Calculated properties

r2SCAN with half a core hole run on amorphous Ga-Zn oxide (Ga:Zn = 1:5), O atom (of a hydroxyl; neighbours Zn at 2.01 Å (which has 4 O), Zn at 2.09 Å (4 O), Zn at 2.18 Å (4 O); H at 0.969 Å; 0.97 Å from the defect) at interstitial H (charge +1; as a hydroxyl; nearest metals Zn at 2.6 Å, Zn at 2.7 Å, Zn at 2.8 Å, Zn at 3.0 Å and Zn at 3.0 Å) (remark: such values missed their lab check; a learned potential made the glass; includes a lasting rearrangement of the glass) finished: O K-edge XAS onset shift vs. the same atom in the defect-free structure = 2.40 eV, shift of the intensity-weighted mean energy of the O K-edge absorption vs. the same atom with the defect absent = 1.20 eV
r2SCAN with a full core hole run on amorphous In-Zn oxide (In:Zn = 1:2), O atom (of a hydroxyl; neighbours In at 2.22 Å (which has 6 O), In at 2.26 Å (6 O), Zn at 2.29 Å (5 O); H at 0.973 Å; 0.97 Å from the defect) at interstitial H (charge +1; as a hydroxyl; nearest metals Zn at 2.3 Å, Zn at 2.5 Å, In at 2.7 Å, In at 2.7 Å and In at 2.7 Å) (remark: such values missed their lab check; a learned potential made the glass) finished: O K-edge XAS onset shift vs. the same atom in the defect-free structure = 1.65 eV, shift of the intensity-weighted mean energy of the O K-edge absorption vs. the same atom with the defect absent = 0.87 eV
r2SCAN with half a core hole run on amorphous In-Zn oxide (In:Zn = 5:1), O atom (of a hydroxyl; neighbours Zn at 2.04 Å (which has 5 O), In at 2.23 Å (5 O), In at 2.36 Å (6 O); H at 0.992 Å; 0.99 Å from the defect) at interstitial H (charge +1; as a hydroxyl; nearest metals Zn at 2.4 Å, In at 2.6 Å, Zn at 2.7 Å, In at 2.7 Å and In at 2.8 Å) (remark: such values missed their lab check; a learned potential made the glass) finished: O K-edge XAS onset shift vs. the same atom in the defect-free structure = 2.29 eV, shift of the intensity-weighted mean energy of the O K-edge absorption vs. the same atom with the defect absent = 1.27 eV
r2SCAN with half a core hole run on amorphous In-Ga-Zn oxide (In:Ga:Zn = 2:3:1), O atom (neighbours Zn at 1.96 Å (which has 4 O), In at 2.06 Å (5 O), In at 2.10 Å (5 O); 2.63 Å from the defect) at an O vacancy (charge 0; the missing O was bonded to 2 Ga and 1 Zn; nearest metals Ga at 1.5 Å, Zn at 1.8 Å, In at 2.5 Å, Ga at 3.0 Å and Zn at 3.2 Å) (remark: such values missed their lab check; a learned potential made the glass) finished: O K-edge XAS onset shift vs. the same atom in the defect-free structure = -0.85 eV, shift of the intensity-weighted mean energy of the O K-edge absorption vs. the same atom with the defect absent = -0.30 eV
r2SCAN with a full core hole run on amorphous In-Ga-Zn-O (In:Ga:Zn = 3:2:1), O atom (neighbours In at 2.13 Å (which has 5 O), In at 2.29 Å (5 O), In at 2.32 Å (6 O), In at 2.33 Å (5 O); 2.4 Å from the defect) at an O vacancy (charge 0; the missing O was bonded to 3 In; nearest metals In at 1.9 Å, In at 1.9 Å, In at 2.5 Å, In at 3.0 Å and Ga at 3.4 Å) (remark: such values missed their lab check; a learned potential made the glass) finished: O K-edge XAS onset shift vs. the same atom in the defect-free structure = -0.32 eV, shift of the intensity-weighted mean energy of the O K-edge absorption vs. the same atom with the defect absent = -0.34 eV
LAK with a full core hole on r2SCAN geometries run on amorphous ternary oxide containing indium and gallium in a mole ratio of 2 to 1, O atom (neighbours Ga at 1.80 Å (which has 4 O), Ga at 1.85 Å (4 O), In at 2.24 Å (6 O); 1.92 Å from the defect) at an O vacancy (charge +2; the missing O was bonded to 3 Ga; nearest metals Ga at 2.2 Å, Ga at 2.5 Å, Ga at 2.6 Å, Ga at 2.8 Å and Ga at 3.1 Å) (remark: such values missed their lab check; a learned potential made the glass; the structure isn't a minimum in HSE06) finished: O K-edge XAS onset shift vs. the same atom in the defect-free structure = 0.69 eV, shift of the intensity-weighted mean energy of the O K-edge absorption vs. the same atom with the defect absent = 0.21 eV
r2SCAN with half a core hole run on amorphous In-Ga-Zn-O (In:Ga:Zn = 2:1:3), O atom (neighbours Zn at 1.92 Å (which has 4 O), Ga at 2.07 Å (5 O), Zn at 2.24 Å (5 O), In at 2.30 Å (5 O), In at 2.34 Å (5 O); 2.88 Å from the defect) at an O vacancy (charge +2; the missing O was bonded to 3 In and 1 Zn; nearest metals In at 2.3 Å, In at 2.3 Å, In at 2.4 Å, Zn at 2.8 Å and Zn at 3.3 Å) (remark: such values missed their lab check; a learned potential made the glass) finished: O K-edge XAS onset shift vs. the same atom in the defect-free structure = -0.01 eV, shift of the intensity-weighted mean energy of the O K-edge absorption vs. the same atom with the defect absent = 0.14 eV
r2SCAN with a full core hole run on amorphous ternary oxide containing indium and gallium in a mole ratio of 1 to 1, O atom (neighbours Ga at 1.86 Å (which has 5 O), In at 2.07 Å (4 O), In at 2.16 Å (5 O); 2.78 Å from the defect) at an O vacancy (charge 0; the missing O was bonded to 3 In and 1 Ga; nearest metals Ga at 1.6 Å, In at 2.1 Å, In at 2.3 Å, In at 2.6 Å and In at 3.2 Å) (remark: such values missed their lab check; a learned potential made the glass) finished: O K-edge XAS onset shift vs. the same atom in the defect-free structure = -0.09 eV, shift of the intensity-weighted mean energy of the O K-edge absorption vs. the same atom with the defect absent = -0.13 eV
LAK with a full core hole on r2SCAN geometries run on amorphous InGaZnO4 of low density (5.53 g/cm³), O atom (neighbours Ga at 1.80 Å (which has 4 O), In at 2.13 Å (5 O), In at 2.20 Å (5 O); 2.74 Å from the defect) at an O vacancy (charge 0; the missing O was bonded to 2 In and 2 Ga; nearest metals Ga at 1.8 Å, In at 1.9 Å, Ga at 2.4 Å, In at 2.6 Å and Ga at 3.4 Å) (remark: such values missed their lab check; a learned potential made the glass) finished: O K-edge XAS onset shift vs. the same atom in the defect-free structure = -0.01 eV, shift of the intensity-weighted mean energy of the O K-edge absorption vs. the same atom with the defect absent = -0.27 eV
r2SCAN with half a core hole run on amorphous In-Ga-Zn-O (In:Ga:Zn = 10:1:1), hydroxyl's O at interstitial H (charge +1) (remark: such values missed their lab check; a learned potential made the glass; some sites aren't minima in HSE06; some sites include a lasting rearrangement of the glass) finished: ΔE_onset(O K-edge), defect minus pristine at the same atom, mean of 6 sites bonded to 2 In = 2.04 eV, ΔE_onset at the O K absorption edge (same atom, with defect minus without), mean over the 7 sites with 2 In + 1 Zn coordination = 2.32 eV, ΔE_onset(O K-edge), defect minus pristine at the same atom, mean of 13 sites bonded to 3 In = 2.14 eV, mean O K-edge XAS centroid shift over 28 sites, relative to the same atom in the defect-free structure = 1.51 eV, shift of the intensity-weighted mean energy of the oxygen K-edge absorption from the same atom's defect-free value, minimum over 28 sites = 1.16 eV, shift in the center of gravity of the O K-edge absorption spectrum relative to the same atom in the defect-free structure, highest value among 28 sites = 2.05 eV
r2SCAN with a full core hole run on amorphous ternary oxide containing gallium and zinc in a mole ratio of 1 to 2, O atom (neighbours Zn at 1.95 Å (which has 3 O), Zn at 1.96 Å (4 O), Zn at 1.98 Å (5 O), Zn at 1.99 Å (4 O); 2.65 Å from the defect) at an O vacancy (charge 0; the missing O was bonded to 1 Ga and 3 Zn; nearest metals Zn at 1.4 Å, Ga at 1.7 Å, Zn at 1.9 Å, Zn at 2.4 Å and Zn at 3.4 Å) (remark: such values missed their lab check; a learned potential made the glass) finished: O K-edge XAS onset shift vs. the same atom in the defect-free structure = -0.22 eV, shift of the intensity-weighted mean energy of the O K-edge absorption vs. the same atom with the defect absent = -0.02 eV
r2SCAN with a full core hole run on amorphous ternary oxide containing indium and zinc in a mole ratio of 1 to 3, O atom (neighbours Zn at 1.87 Å (which has 4 O), Zn at 1.88 Å (4 O), Zn at 1.93 Å (4 O); 2.94 Å from the defect) at an O vacancy (charge 0; the missing O was bonded to 2 In and 1 Zn; nearest metals In at 2.0 Å, In at 2.1 Å, Zn at 2.6 Å, Zn at 2.8 Å and Zn at 3.4 Å) (remark: such values missed their lab check; a learned potential made the glass; it may ionize in a larger cell) finished: O K-edge XAS onset shift vs. the same atom in the defect-free structure = -0.17 eV, shift of the intensity-weighted mean energy of the O K-edge absorption vs. the same atom with the defect absent = 0.01 eV
LAK with a full core hole on r2SCAN geometries run on amorphous In-Ga-Zn-O (In:Ga:Zn = 1:3:2), O atom (neighbours Ga at 1.88 Å (which has 4 O), Zn at 1.99 Å (4 O), Zn at 2.08 Å (5 O), Zn at 2.20 Å (4 O); 2.79 Å from the defect) at an O vacancy (charge 0; the missing O was bonded to 2 In and 2 Zn; nearest metals Zn at 1.4 Å, In at 1.8 Å, Zn at 2.3 Å, In at 3.1 Å and Zn at 3.2 Å) (remark: such values missed their lab check; a learned potential made the glass) finished: O K-edge XAS onset shift vs. the same atom in the defect-free structure = 0.19 eV, shift of the intensity-weighted mean energy of the O K-edge absorption vs. the same atom with the defect absent = 0.08 eV
LAK with a full core hole on r2SCAN geometries run on amorphous In-Ga-Zn-O (In:Ga:Zn = 1:1:2), O atom (neighbours Ga at 1.97 Å (which has 4 O), Ga at 1.98 Å (4 O), Zn at 1.99 Å (4 O), In at 2.31 Å (5 O); 1.99 Å from the defect) at an O vacancy (charge +2; the missing O was bonded to 1 Ga and 3 Zn; nearest metals Zn at 1.7 Å, Zn at 2.4 Å, Ga at 2.4 Å, Zn at 3.0 Å and Ga at 3.3 Å) (remark: such values missed their lab check; a learned potential made the glass; includes a lasting rearrangement of the glass) finished: O K-edge XAS onset shift vs. the same atom in the defect-free structure = 0.17 eV, shift of the intensity-weighted mean energy of the O K-edge absorption vs. the same atom with the defect absent = 0.17 eV
r2SCAN with a full core hole run on amorphous ternary oxide containing gallium and zinc in a mole ratio of 2 to 1, O atom (neighbours Ga at 1.90 Å (which has 4 O), Zn at 1.98 Å (4 O), Zn at 2.05 Å (4 O), Zn at 2.10 Å (4 O); 1.75 Å from the defect) at an O vacancy (charge +2; the missing O was bonded to 2 Ga and 2 Zn; nearest metals Ga at 1.8 Å, Zn at 2.3 Å, Zn at 2.6 Å, Ga at 2.6 Å and Zn at 3.0 Å) (remark: such values missed their lab check; a learned potential made the glass; includes a lasting rearrangement of the glass) finished: O K-edge XAS onset shift vs. the same atom in the defect-free structure = 0.38 eV, shift of the intensity-weighted mean energy of the O K-edge absorption vs. the same atom with the defect absent = -0.71 eV
r2SCAN with a full core hole run on amorphous In-Ga-Zn oxide (In:Ga:Zn = 1:4:1), O atom (of a hydroxyl; neighbours Ga at 1.97 Å (which has 5 O), In at 2.15 Å (6 O), Zn at 2.21 Å (5 O); H at 0.997 Å; 1.0 Å from the defect) at interstitial H (charge +1; as a hydroxyl; nearest metals Zn at 2.5 Å, Ga at 2.6 Å, In at 2.6 Å, Ga at 2.8 Å and Ga at 2.8 Å) (remark: such values missed their lab check; a learned potential made the glass; includes a lasting rearrangement of the glass) finished: O K-edge XAS onset shift vs. the same atom in the defect-free structure = 1.34 eV, shift of the intensity-weighted mean energy of the O K-edge absorption vs. the same atom with the defect absent = 0.97 eV
LAK with a full core hole on r2SCAN geometries run on amorphous ternary oxide containing indium and gallium in a mole ratio of 1 to 2, O atom (neighbours Ga at 1.91 Å (which has 4 O), Ga at 1.92 Å (5 O), In at 2.18 Å (6 O); 3.41 Å from the defect) at an O vacancy (charge +2; the missing O was bonded to 4 In; nearest metals In at 2.0 Å, In at 2.2 Å, In at 2.5 Å, Ga at 3.2 Å and In at 3.5 Å) (remark: such values missed their lab check; a learned potential made the glass; includes a lasting rearrangement of the glass) finished: O K-edge XAS onset shift vs. the same atom in the defect-free structure = -0.23 eV, shift of the intensity-weighted mean energy of the O K-edge absorption vs. the same atom with the defect absent = -0.25 eV
r2SCAN with half a core hole run on amorphous ternary oxide containing gallium and zinc in a mole ratio of 5 to 1, O atom (of a hydroxyl; neighbours Ga at 1.83 Å (which has 4 O), Ga at 2.06 Å (5 O); H at 0.973 Å; 0.97 Å from the defect) at interstitial H (charge +1; as a hydroxyl; nearest metals Ga at 2.4 Å, Zn at 2.6 Å, Ga at 2.6 Å, Zn at 3.1 Å and Ga at 3.1 Å) (remark: such values missed their lab check; a learned potential made the glass; includes a lasting rearrangement of the glass) finished: O K-edge XAS onset shift vs. the same atom in the defect-free structure = 1.67 eV, shift of the intensity-weighted mean energy of the O K-edge absorption vs. the same atom with the defect absent = 1.44 eV
r2SCAN with half a core hole run on amorphous In-Ga-Zn-O (In:Ga:Zn = 3:1:1), O atom (neighbours Zn at 2.06 Å (which has 4 O), In at 2.14 Å (6 O), In at 2.20 Å (5 O), In at 2.22 Å (5 O); 2.68 Å from the defect) at an O vacancy (charge +2; the missing O was bonded to 2 In and 2 Zn; nearest metals Zn at 2.2 Å, In at 2.5 Å, Zn at 2.6 Å, In at 2.7 Å and Zn at 3.6 Å) (remark: such values missed their lab check; a learned potential made the glass) finished: O K-edge XAS onset shift vs. the same atom in the defect-free structure = -0.36 eV, shift of the intensity-weighted mean energy of the O K-edge absorption vs. the same atom with the defect absent = -0.24 eV
r2SCAN with half a core hole run on amorphous Ga-Zn oxide (Ga:Zn = 1:1), O atom (neighbours Ga at 1.83 Å (which has 4 O), Zn at 1.91 Å (4 O), Zn at 1.94 Å (3 O); 3.03 Å from the defect) at an O vacancy (charge 0; the missing O was bonded to 1 Ga and 2 Zn; nearest metals Ga at 1.5 Å, Zn at 1.6 Å, Zn at 1.8 Å, Zn at 2.9 Å and Zn at 3.8 Å) (remark: such values missed their lab check; a learned potential made the glass) finished: O K-edge XAS onset shift vs. the same atom in the defect-free structure = -0.45 eV, shift of the intensity-weighted mean energy of the O K-edge absorption vs. the same atom with the defect absent = -0.16 eV
r2SCAN with a full core hole run on amorphous In-Ga-Zn-O (In:Ga:Zn = 2:1:1), O atom (neighbours Ga at 1.86 Å (which has 4 O), In at 2.25 Å (4 O), Zn at 2.25 Å (4 O), In at 2.29 Å (6 O); 2.45 Å from the defect) at an O vacancy (charge 0; the missing O was bonded to 1 In, 1 Ga and 1 Zn; nearest metals Ga at 1.5 Å, In at 1.7 Å, Zn at 2.0 Å, Ga at 3.1 Å and Zn at 3.5 Å) (remark: such values missed their lab check; a learned potential made the glass) finished: O K-edge XAS onset shift vs. the same atom in the defect-free structure = 0.00 eV, shift of the intensity-weighted mean energy of the O K-edge absorption vs. the same atom with the defect absent = -0.05 eV
r2SCAN with half a core hole run on amorphous ternary oxide containing indium and gallium in a mole ratio of 3 to 1, O atom (of those within 4 Å) whose 1s level changes most at an O vacancy (charge +2) (remark: such values missed their lab check; a learned potential made the glass; some sites aren't minima in HSE06; some sites include a lasting rearrangement of the glass) finished: ΔE_onset(O K-edge), defect minus pristine at the same atom, mean of 6 sites bonded to 3 In = -0.50 eV, ΔE_onset at the O K absorption edge (same atom, with defect minus without), mean over the 6 sites with 3 In + 1 Ga coordination = -0.04 eV, ΔE_onset(O K-edge), defect minus pristine at the same atom, mean of 8 sites bonded to 4 In = -0.13 eV, mean O K-edge XAS centroid shift over 35 sites, relative to the same atom in the defect-free structure = -0.15 eV, shift of the intensity-weighted mean energy of the oxygen K-edge absorption from the same atom's defect-free value, minimum over 35 sites = -0.81 eV, shift in the center of gravity of the O K-edge absorption spectrum relative to the same atom in the defect-free structure, highest value among 35 sites = 0.41 eV
LAK with a full core hole on r2SCAN geometries run on amorphous ternary oxide containing indium and gallium in a mole ratio of 1 to 5, O atom (neighbours Ga at 1.84 Å (which has 4 O), Ga at 1.84 Å (4 O), Ga at 1.96 Å (5 O); 2.37 Å from the defect) at an O vacancy (charge +2; the missing O was bonded to 3 Ga; nearest metals Ga at 2.1 Å, Ga at 2.3 Å, Ga at 2.7 Å, Ga at 2.7 Å and Ga at 3.8 Å) (remark: such values missed their lab check; a learned potential made the glass) finished: O K-edge XAS onset shift vs. the same atom in the defect-free structure = 0.33 eV, shift of the intensity-weighted mean energy of the O K-edge absorption vs. the same atom with the defect absent = 0.18 eV
LAK with a full core hole on r2SCAN geometries run on amorphous In-Zn oxide (In:Zn = 2:1), O atom (neighbours Zn at 1.97 Å (which has 4 O), In at 2.02 Å (5 O), Zn at 2.04 Å (5 O); 3.74 Å from the defect) at an O vacancy (charge 0; the missing O was bonded to 1 In and 3 Zn; nearest metals Zn at 1.9 Å, In at 2.2 Å, Zn at 2.3 Å, Zn at 2.3 Å and In at 3.3 Å) (remark: such values missed their lab check; a learned potential made the glass; includes a lasting rearrangement of the glass) finished: O K-edge XAS onset shift vs. the same atom in the defect-free structure = -0.57 eV, shift of the intensity-weighted mean energy of the O K-edge absorption vs. the same atom with the defect absent = -0.18 eV